Calculated properties

Formula	Space group	Case	Theory	Lattice thermal conductivity in r2SCAN at 300 K in the best direction [W/(m K)]	Mean lattice thermal conductivity with one isotope of each element at 300 K by the Boltzmann equation in r2SCAN [W/(m K)]	Share of the heat-carrying phonons' scattering that is by four-phonon collisions at 300 K by the Boltzmann equation in r2SCAN [%]	Free path beyond which half of the heat is carried at 300 K by the Boltzmann equation in r2SCAN [nm]	Lattice thermal conductivity along b at 300 K by the Boltzmann equation in r2SCAN [W/(m K)]	Lattice thermal conductivity along c at 300 K by the Boltzmann equation in r2SCAN [W/(m K)]
BaLaGaO4	No. 19	temperature: 300	r2SCAN	2.07	2.00	7.8	23.0	2.07	2.04